DFT results

Be2KH5 (space group #5) | DFT-r2SCAN | net magnetization: 0.00 Bohr magnetons per atom
BiBaO2Br (space group #123) | r2SCAN+rVV10 | net magnetization: 0.00 Bohr magnetons per atom